With r2SCAN+rVV10, we obtain for CaYAgTe3 (P2_1/m) an elastic stiffness constant C44 of 20.8 GPa, an elastic stiffness constant C55 of 17.5 GPa, an elastic stiffness constant C66 of 29.4 GPa, an elastic stiffness constant C15 of -6.0 GPa, an elastic stiffness constant C25 of -0.4 GPa and an elastic stiffness constant C35 of 2.4 GPa.
Calculations on Zr2Co2Sn (P4/mbm) with r2SCAN yield a shear elastic modulus of 72.4 GPa, a tensile modulus of 183 GPa, a Poisson ratio of 0.27, a density ρ of 7.99 g/cm³, a bulk modulus of elasticity of 131 GPa and an elastic anisotropy (universal index) of 0.20.
With r2SCAN+U, we obtain for AgMnF4 (P2_1/c) a mean Ag Bader volume of 18.8 Å3, a mean Mn Bader volume of 7.8 Å3 and a mean F Bader volume of 12.9 Å3.
With r2SCAN+rVV10, we obtain for Ba3P2Se8 (P-3m1) an electron effective mass of 0.36 m0.